Calculated properties

We ran harmonic transition-state theory on optB88-vdW//rev-vdW-DF2 on the reaction Mo(PhEt)2* → Mo(PhEt)* + PhEt* on Mo(321) precovered with 7.8 H per nm² (1.67 nm² cell, PhEt: ethylbenzene) (remark: the same calculation in rev-vdW-DF2 missed its lab check on clean surfaces' barriers; any barrier to entering the layer is left out; DFT didn't follow the whole path; may be too fast, as any rise to the separated fragments isn't counted) and found that its log10 of the reactive sticking probability at 300 °C, assuming no blocking by the layer is 0.0.
When N2H4* → 2 NH2* on Cp-precovered Rh(111) (1.9 Cp/nm²) (1.57 nm² surface supercell) is calculated with harmonic transition-state theory on r²SCAN+rVV10//rev-vdW-DF2 (remark: the same calculation in rev-vdW-DF2 missed its lab check on clean surfaces' barriers; any barrier to entering the layer is left out; the slab's lower magnetic state isn't used), the log10 of the reactive sticking probability at 300 °C, assuming no blocking by the layer is 0.0.
We ran harmonic transition-state theory on r²SCAN+rVV10//rev-vdW-DF2 on the dissociation of adsorbed HCHO into HCO* and H* on Ru(0001) bearing 1.3 2,3-dimethyl-1,3-butadiene per nm² (1.59 nm² cell, dmbd: 2,3-dimethylbutadiene) (remark: the same calculation in rev-vdW-DF2 missed its lab check on clean surfaces' barriers; any barrier to entering the layer is left out) and found that its log10 of the reactive sticking probability at 300 °C, assuming no blocking by the layer is 0.0.
When the reaction Ir(EtCp)(chd)* → Ir(cyclo[CH2CHCHCHCHCH])(EtCp)* + H* on Ir(211) precovered with 7.7 NH per nm² (1.82 nm² cell, chd: 1,3-cyclohexadiene) is calculated with harmonic transition-state theory on rev-vdW-DF2 (remark: this method missed its lab check on clean surfaces' barriers; may be too fast, as any rise to the separated fragments isn't counted), the log10 of the reactive sticking probability at 300 °C, assuming no blocking by the layer is 0.0.
We ran harmonic transition-state theory on r²SCAN+rVV10//rev-vdW-DF2 on the reaction Mo((CH3)3CN)2(N(CH3)2)2* → Mo(CH3C(CH2)(CH3)N)((CH3)3CN)(N(CH3)2)2* + H* on Si-terminated tetragonal MoSi2(112) precovered with 3.6 I per nm² (1.65 nm² surface supercell) (remark: the same calculation in rev-vdW-DF2 missed its lab check on clean surfaces' barriers; the barrier may be too high, as the path starts above the reactants' lowest state; any barrier to entering the layer is left out; may be too fast, as any rise to the separated fragments isn't counted) and found that its log10 of the reactive sticking probability at 300 °C, assuming no blocking by the layer is -2.0.
When the reaction TiCl4* → TiCl3* + Cl* on Al-terminated γ-TiAl(110) precovered with 3.7 CH3CH(CH2)CH3 per nm² (1.37 nm² cell) is calculated with harmonic transition-state theory on rev-vdW-DF2 (remark: this method missed its lab check on clean surfaces' barriers; the barrier may be too high, as the path starts above the reactants' lowest state; the surface itself rearranges; the layer rearranges into a higher form than its reference, and a lower one may exist; may include a further rebuilding of the surface; any barrier to entering the layer is left out; may be too fast, as any rise to the separated fragments isn't counted), the log10 of the reactive sticking probability at 300 °C, assuming no blocking by the layer is -2.3.